Calculated properties

With r2SCAN+U+rVV10, we obtain for RbFeCl4 [R3, No. 146] a density of 3.04 g/cm³ and an energy above competing phases of 52 meV/atom. With DFT (r2SCAN), we obtain for Sc3Pt3AlSi2 [P-62m, No. 189] a density of 9.00 g/cm³, an energy above competing phases of 21 meV/atom, a cohesive energy of 5.91 eV/atom and a states at Fermi level of 0.43 per eV per atom. With DFT (r2SCAN), we obtain for La4PdO7 [C2/m, No. 12] a density of 6.92 g/cm³, an energy above competing phases of 6 meV/atom and a cohesive energy of 6.51 eV/atom. With r2SCAN+rVV10, we obtain for ThI2Br2 [I4_1md, No. 109] a density of 5.90 g/cm³, an energy above competing phases of 44 meV/atom and a cohesive energy of 4.09 eV/atom. In experiments on TlCl2 (scheelite type, I41/a), the density is 4.64 g/cm³. With r2SCAN+rVV10, we obtain for TlCl2 [I4/mcm, No. 140] a density of 5.00 g/cm³, an energy above competing phases of 23 meV/atom and a cohesive energy of 2.69 eV/atom. With DFT (r2SCAN), we obtain for Mn3Co4 [R-3, No. 148] a density of 8.24 g/cm³, a cohesive energy of 4.21 eV/atom and a states at Fermi level of 0.68 per eV per atom. With DFT (r2SCAN), we obtain for KCuMnS3 [Cmcm, No. 63] a density of 3.51 g/cm³, an energy above competing phases of 33 meV/atom, a cohesive energy of 3.67 eV/atom and a states at Fermi level of 0.29 per eV per atom. Calculations on C3O3N3Br3 [Fmm2, No. 42] with rev-vdW-DF2 yield a density of 2.89 g/cm³. Calculations on BeHPO4·5H2O [P1] with DFT (r2SCAN) yield a density of 1.85 g/cm³, an energy above competing phases of 21 meV/atom and a cohesive energy of 4.08 eV/atom. With DFT (r2SCAN), we obtain for RuIO6 [R-3, No. 148] a density of 5.99 g/cm³, an energy above competing phases of 110 meV/atom and a cohesive energy of 3.52 eV/atom. With DFT (r2SCAN), we obtain for LiCaSbO4 [P2/m] a density of 4.30 g/cm³ and a cohesive energy of 4.73 eV/atom. Calculations on ReCoP [Pnma] with DFT (r2SCAN) yield a density of 13.04 g/cm³, an energy above competing phases of 82 meV/atom, a cohesive energy of 5.52 eV/atom and a states at Fermi level of 0.35 per eV per atom. With r2SCAN+rVV10, we obtain for MgGaBiTe [Pmm2, No. 25] a density of 5.51 g/cm³, an energy above competing phases of 36 meV/atom, a cohesive energy of 2.95 eV/atom and a states at Fermi level of 0.00 per eV per atom. Calculations on SrPdAs [P63/mmc] with DFT (r2SCAN) yield a density of 6.28 g/cm³, an energy above competing phases of -50 meV/atom, a cohesive energy of 4.00 eV/atom and a states at Fermi level of 0.61 per eV per atom. With DFT (PBE), we obtain for NaY2F7 [Cmc2_1, No. 36] a density of 3.98 g/cm³, an energy above competing phases of 76 meV/atom and a cohesive energy of 5.54 eV/atom. Calculations on FeAlMoO4 [Imma, No. 74] with r2SCAN+U yield a density of 5.27 g/cm³ and an energy above competing phases of 13 meV/atom.